{"formula": "pristine Mo(110) compared to a-SiO2 with a surface OH density of 4.1 per nm²", "case": "initial uptake of bis(cyclopentadienyl)dihydridomolybdenum after the inhibitor aniline (100 Pa; a full layer wherever it stays), precursor at 10 Pa", "xc": "transition-state theory on rev-vdW-DF2//r2SCAN+rVV10 (no better than guessing on published processes)", "remark": "this method missed its lab check on sticking probabilities; first steps on ideal surfaces, not a film's selectivity; one patch of a glass that a learned potential made; the limits are for a further step that takes 1 s or no time; the slab has a lower form; this approach missed its lab check on selectivity; uptake on Mo(110) is rough; uptake on SiO2 may be too high", "lower limit of log10 r_uptake(Mo(110)) − log10 r_uptake(SiO2) at 150 °C": -18.3, "lower limit of log10 r_uptake(Mo(110)) − log10 r_uptake(SiO2) at 250 °C": -15.0, "upper bound for the uptake rate on Mo(110) relative to that on SiO2, as log10, at 150 °C": -15.3, "upper bound for the uptake rate on Mo(110) relative to that on SiO2, as log10, at 250 °C": -12.6}